Calculated properties

According to GGA-PBEsol, Zr2VB4 (Immm) (+2.4% biaxial strain in the (001) plane) has a density of states within about 0.2 eV of the Fermi energy of 0.484 states/eV per atom, an energy difference ΔE with respect to the unstrained lattice of 15.53 meV per atom and a mean in-plane normal stress in the tension-positive convention of 9.427 GPa. At the GGA-PBEsol level, In$_2$N (R$\bar{3}$m) shows a density of states within about 0.2 eV of the Fermi energy of 0.265 states/eV per atom. According to DFT-LDA, Cu$_3$W$_4$ (P6/mmm) has a density of states within about 0.2 eV of the Fermi energy of 0.831 states/eV per atom. According to optB88-vdW, eta-Sn$_4$Au (Ccce) (+1.6% biaxial strain in the (001) plane) has a density of states within about 0.2 eV of the Fermi energy of 0.524 states/eV per atom, an energy difference ΔE with respect to the unstrained lattice of 3.080 meV per atom and a mean in-plane normal stress in the tension-positive convention of 0.956 GPa. According to WC, Zn$_3$V (Pm$\bar{3}$m) has a density of states within about 0.2 eV of the Fermi energy of 0.487 states/eV per atom and an average Fermi velocity of 3.686 10⁵ m/s. According to optB86b-vdW, SnZn$_2$In$_3$ (P4/mmm) has a density of states within about 0.2 eV of the Fermi energy of 0.429 states/eV per atom. At the GGA-PBEsol level, β-NbH shows a density of states within about 0.2 eV of the Fermi energy of 0.283 states/eV per atom, an average Fermi velocity of 6.293 10⁵ m/s, a G$_{Hill}$ of 70.30 GPa, a polycrystalline Young's modulus (Hill) of 188.4 GPa, a polycrystalline Poisson's ratio ν (Hill average) of 0.340 and a longitudinal sound speed in the polycrystalline material of 6.130 km/s. At the GGA-PBEsol level, HgNa$_3$F$_6$ (R3) (at 4 GPa) (remark: doubtful: the average over energy may be far from the value at the Fermi level itself, and can even change the other way) shows a density of states within about 0.2 eV of the Fermi energy of 1.001 states/eV per atom. At the r²SCAN level, beta-Sn (I4$_1$/amd) (+2.4% biaxial strain in the (100) plane) shows a density of states within about 0.2 eV of the Fermi energy of 0.449 states/eV per atom, an average Fermi velocity of 13.13 10⁵ m/s, an isotropically averaged Drude plasma energy of 8.958 eV, an orientationally averaged ρλ figure of merit of 8.786 10⁻¹⁶ Ω m², an energy difference ΔE with respect to the unstrained lattice of 5.244 meV per atom and a mean in-plane normal stress in the tension-positive convention of 1.182 GPa. According to r²SCAN, TiAs (P-6m2) (-3% biaxial strain in the (0001) plane, other dimensions held) has a density of states within about 0.2 eV of the Fermi energy of 0.314 states/eV per atom, an average Fermi velocity of 3.981 10⁵ m/s, a spin polarization near the Fermi level of 9.73 %, a largest local magnetic moment (spin contribution) of 0.644 μB, an energy difference ΔE with respect to the unstrained lattice of 24.90 meV per atom and a mean in-plane normal stress in the tension-positive convention of -8.090 GPa. According to HSE, Cu3As (P6322) has a density of states within about 0.2 eV of the Fermi energy of 0.308 states/eV per atom. According to HSE, La2CdSi2 (Immm) has a density of states within about 0.2 eV of the Fermi energy of 0.729 states/eV per atom. At the GGA-PBEsol level, PbAg$_2$BeO$_4$ (I$\bar{4}$) shows a density of states within about 0.2 eV of the Fermi energy of 0.375 states/eV per atom. According to DFT-LDA, Cu5InAl4 (P4/mmm) has a density of states within about 0.2 eV of the Fermi energy of 0.277 states/eV per atom. According to DFT-LDA, WV2N (C2/m) has a density of states within about 0.2 eV of the Fermi energy of 0.745 states/eV per atom and an average Fermi velocity of 3.586 10⁵ m/s. According to GGA-PBEsol, Ca2AuIn3 (Cm) has a density of states within about 0.2 eV of the Fermi energy of 0.375 states/eV per atom, a G$_{Hill}$ of 26.54 GPa, a polycrystalline Young's modulus (Hill) of 68.25 GPa, an isotropically averaged Drude plasma energy of 3.948 eV, an orientationally averaged ρλ figure of merit of 22.05 10⁻¹⁶ Ω m² and a polycrystalline Poisson's ratio ν (Hill average) of 0.286. At the HSE level, AlNiSb (F$\bar{4}$3m) shows a density of states within about 0.2 eV of the Fermi energy of 0.213 states/eV per atom and an average Fermi velocity of 7.930 10⁵ m/s. At the GGA-PBEsol level, Pt$_3$CaP (P4mm) shows a density of states within about 0.2 eV of the Fermi energy of 0.464 states/eV per atom, a G$_{Hill}$ of 64.58 GPa, a polycrystalline Young's modulus (Hill) of 171.1 GPa, an elastic stiffness constant C$_{11}$ of 218.9 GPa, an elastic stiffness constant C$_{12}$ of 114.0 GPa and an elastic stiffness constant C$_{13}$ of 131.6 GPa. At the GGA-PBEsol level, CuZnBa$_2$ (P4/mmm) (on the lattice of Ba2AuCu) shows a density of states within about 0.2 eV of the Fermi energy of 1.078 states/eV per atom, an isotropically averaged Drude plasma energy of 4.872 eV, an intraband plasma energy for polarisation parallel to the basal plane of 4.842 eV, an ω$_p$ ∥ c of 4.930 eV, an orientationally averaged ρλ figure of merit of 10.36 10⁻¹⁶ Ω m² and an in-plane ρλ product of 10.20 10⁻¹⁶ Ω m². According to r²SCAN, InCu$_4$Lu (F$\bar{4}$3m) has a density of states within about 0.2 eV of the Fermi energy of 0.101 states/eV per atom. According to GGA-PBEsol, CuPb$_2$S$_3$ (Immm) has a density of states within about 0.2 eV of the Fermi energy of 0.182 states/eV per atom, a G$_{Hill}$ of 27.49 GPa, a polycrystalline Young's modulus (Hill) of 71.71 GPa, a polycrystalline Poisson's ratio ν (Hill average) of 0.304, a longitudinal sound speed in the polycrystalline material of 3.696 km/s and an isotropic aggregate V$_S$ of 1.960 km/s. According to HSE, Ti$_5$C$_2$N$_3$ (P$\bar{6}$m2) has a density of states within about 0.2 eV of the Fermi energy of 0.381 states/eV per atom. According to MVS, NiPtCoMn (Pmmm) (+1.5% biaxial strain in the (001) plane) has a density of states within about 0.2 eV of the Fermi energy of 0.966 states/eV per atom, an average Fermi velocity of 3.154 10⁵ m/s, a spin polarization near the Fermi level of -66.90 % and a largest local magnetic moment (spin contribution) of 3.705 μB. According to MS2, FeSi$_2$ (P4/mmm) (-0.8% biaxial strain in the (001) plane) has a density of states within about 0.2 eV of the Fermi energy of 0.373 states/eV per atom, an average Fermi velocity of 2.768 10⁵ m/s, an energy difference ΔE with respect to the unstrained lattice of 2.133 meV per atom and a mean in-plane normal stress in the tension-positive convention of -3.541 GPa.